Simulation summary

GGA-PBEsol run on La2O2Te (I4/mmm), +2.25% uniaxial strain along [110], other dimensions held finished: calculated bandgap = 1.96 eV
r²SCAN run on Ba2AgO2I (R-3m, #166) finished: calculated bandgap = 2.93 eV